{"compound": "Ba5Sb3", "space_group": "P63/mcm", "system": "(10-11) surface, ending in half a plane of Ba over Sb, Ba, BaSb, Ba, Sb, 2 Ba and Sb", "method": "r2SCAN+rVV10", "surface energy [J/m2]": 0.61}
{"compound": "GdLuO3", "space_group": "#62", "system": "(110) slab, terminated by Gd (out of GdO), with O, O (out of GdO), O, 2 Lu, O, GdO, O, O, GdO and O beneath", "method": "r2SCAN", "surface energy [J/m2]": 1.53}
{"compound": "CuGa2AsTe2", "space_group": "#119", "system": "(001) slab, terminated by half a plane of Cu, with Te beneath", "method": "r2SCAN+rVV10", "surface energy [J/m2]": 0.54}
{"compound": "Pr5Sn3", "space_group": "#193", "system": "(10-11) slab, terminated by half a plane of Pr, with Sn, Pr, PrSn, Pr, Sn and 2 Pr beneath", "method": "r2SCAN", "surface energy [J/m2]": 0.94}
{"compound": "berthierite (FeSb2S4)", "space_group": "#62", "system": "(103) slab, S-terminated, with Fe2SbS beneath", "method": "r2SCAN", "surface energy [J/m2]": 0.26}
{"compound": "C7H6NNaO3S2", "space_group": "#19", "system": "(011) slab, H-terminated, with O (out of NaCHO2N), CH, O, S (out of CS), half a plane of C2H4, C (out of CS), C2HO, NaCHON (out of NaCHO2N), C and C2H2S beneath", "method": "r2SCAN+rVV10", "surface energy [J/m2]": 0.22}
{"compound": "K2SnCl4·H2O", "space_group": "#62", "system": "(001) slab, terminated by half a plane of Cl, with H (out of HO), Sn, O (out of HO), H, half a plane of Cl, 2 K, 2 Cl, 2 Cl, 2 K, 2 Cl, H, HO, Sn, Sn, HO, H, 2 Cl and 2 K beneath", "method": "r2SCAN", "surface energy [J/m2]": 0.21}
{"compound": "copper bismuth oxide", "space_group": "#108", "system": "(100) slab, terminated by half a plane of Cu, with O beneath", "method": "r2SCAN", "surface energy [J/m2]": 0.18}
{"compound": "LiYSiO4", "space_group": "#14", "system": "(001) slab, terminated by half a plane of O, with O beneath", "method": "r2SCAN", "surface energy [J/m2]": 1.44}
{"compound": "YTiGe", "space_group": "I4/mmm", "system": "(001) surface, ending in Y over Ge", "method": "r2SCAN", "surface energy [J/m2]": 0.91}
{"compound": "ScB4", "space_group": "P4/mbm", "system": "(100) surface, ending in ScB over B", "method": "r2SCAN", "surface energy [J/m2]": 2.55}
{"compound": "Ge2Te3", "space_group": "#162", "system": "(10-10) slab, terminated by 2 Te, with Ge beneath", "method": "r2SCAN+rVV10", "surface energy [J/m2]": 0.34}
{"compound": "AsPO4", "space_group": "#62", "system": "(100) slab, terminated by O (out of PO), with P (out of PO) and 2 O beneath", "method": "r2SCAN+rVV10", "surface energy [J/m2]": 0.53}
{"compound": "delafossite SmCuO2", "system": "(01-15) slab, terminated by half a plane of Cu, with SmO2 beneath", "method": "r2SCAN", "surface energy [J/m2]": 1.08}
{"compound": "Cd3(BO3)2", "space_group": "Pnnm", "system": "(011) surface, ending in O over CdO", "method": "r2SCAN", "surface energy [J/m2]": 0.65}
{"compound": "BiSn3Se6", "space_group": "#11", "system": "(100) slab, Sn-terminated, with Se and SnSe beneath", "method": "r2SCAN+rVV10", "surface energy [J/m2]": 0.34}
{"compound": "C4H4BrCsN2O3", "space_group": "#14", "system": "(001) slab, H-terminated, with O beneath", "method": "r2SCAN+rVV10", "surface energy [J/m2]": 0.19}
{"compound": "Rb2Ni(H2P2O7)2·2H2O", "space_group": "#2", "system": "(010) slab, terminated by half a plane of O, with H and O beneath", "method": "r2SCAN+U", "surface energy [J/m2]": 0.28}
{"compound": "LaMg2Ni2", "space_group": "#12", "system": "(100) slab, terminated by half a plane of La, with Mg beneath", "method": "r2SCAN", "surface energy [J/m2]": 1.03}
{"compound": "Sr2BN2I", "space_group": "#11", "system": "(001) slab, SrNI-terminated, with B beneath", "method": "r2SCAN", "surface energy [J/m2]": 0.40}
{"compound": "Ta2PtSe7", "space_group": "#12", "system": "(401) slab, terminated by half a plane of Se, with half a plane of Se, Se, half a plane of Se, half a plane of Se and Ta4Pt2 beneath", "method": "r2SCAN+rVV10", "surface energy [J/m2]": 0.24}
{"compound": "Sr5In3", "space_group": "#140", "system": "(112) slab, terminated by half a plane of Sr, with Sr beneath", "method": "r2SCAN", "surface energy [J/m2]": 0.49}
{"compound": "Ba5TeSe4", "space_group": "#71", "system": "(001) slab, terminated by half a plane of BaTe, with Se beneath", "method": "r2SCAN+rVV10", "surface energy [J/m2]": 0.59}
{"compound": "Cr2C", "space_group": "Pbcn", "system": "(111) surface, ending in Cr over Cr and Cr", "method": "r2SCAN", "surface energy [J/m2]": 2.31}
{"compound": "YCo2Ge2", "space_group": "#139", "system": "(103) slab, Co-terminated, with Ge beneath", "method": "r2SCAN", "surface energy [J/m2]": 1.29}
{"compound": "lanthanum nickel carbide", "space_group": "#38", "system": "(100) slab, terminated by half a plane of La, with NiC2 beneath", "method": "r2SCAN", "surface energy [J/m2]": 1.55}
{"compound": "Nd3UO6Cl3", "space_group": "P63/m", "system": "(11-20) surface, ending in Cl over Cl, half a plane of Nd, 2 O and Nd", "method": "r2SCAN", "surface energy [J/m2]": 0.55}
{"compound": "orthorhombic cesium lead bromide", "space_group": "#62", "system": "(101) slab, Br-terminated, with Cs beneath", "method": "r2SCAN+rVV10", "surface energy [J/m2]": 0.22}
{"compound": "Ba2GaBiP", "space_group": "P21/m", "system": "(001) surface, ending in Ba over Bi", "method": "r2SCAN+rVV10", "surface energy [J/m2]": 0.52}
{"compound": "TiSn7O16", "space_group": "#71", "system": "(100) slab, terminated by 4 O, with TiSn7O8 beneath", "method": "r2SCAN", "surface energy [J/m2]": 1.31}
{"compound": "Ag3SbS4", "space_group": "#31", "system": "(100) slab, AgS-terminated, with AgSbS2 beneath", "method": "r2SCAN", "surface energy [J/m2]": 0.31}
{"compound": "K2BeF4", "space_group": "Pnma", "system": "(001) surface, ending in K over 2 F", "method": "r2SCAN", "surface energy [J/m2]": 0.31}